First-principles data

## Ho3GaO6 (Cmc21)
r²SCAN results
crystallographic density Dx: 8.43 g/cc
energy relative to the most stable decomposition products: 2 meV per atom

## ScSb15Br48 (Cm)
HSE06+D3 results
total magnetic moment per atom: 0.0 μ_B/atom

## LiHf2N3 (Immm), neutral point defect Va_N
r²SCAN results
change in total cell magnetization due to one vacancy: 0.00 μ_B

## Mn5SiB2 (I4/mcm)
r²SCAN results
atomic volume: 10 Å³/atom

## CaV3O8 (P21/m)
r2SCAN+U results
incompressibility: 82 GPa

## Zr18B36C (Cmmm), no spin
r²SCAN results
crystallographic density Dx: 5.99 g/cc
cohesive energy of the solid: 7.00 eV/atom
DOS at the Fermi level: 0.104 per eV per atom

## Y2Ni2In (Cmmm)
r2SCAN+rVV10 results
total magnetic moment per atom: 0.0 μ_B/atom

## In2SnS (I-42d)
HSE06 results
calculated energy gap: 0.3 eV

## (201) CuAu-type NiPt surface
r²SCAN results
work function φ: 4.8 eV

## CaFe4O6 (Cmcm)
r²SCAN results
crystallographic density Dx: 5.21 g/cc
energy relative to the most stable decomposition products: 37 meV per atom
cohesive energy of the solid: 5.30 eV/atom

## Ni5Pt6Ge (Immm)
r²SCAN results
largest atomic magnetic moment: 1.00 μ_B
saturation magnetic polarisation Js: 0.42 T
abs(P(EF)): 64 %
ferromagnetic stabilization energy relative to the lowest competing magnetic order: 21 meV per magnetic atom

## (10-13) hcp Zr surface
r2SCAN+rVV10 results
work function φ: 3.6 eV
lab value: Zr (α, P63/mmc): work function 4.05 eV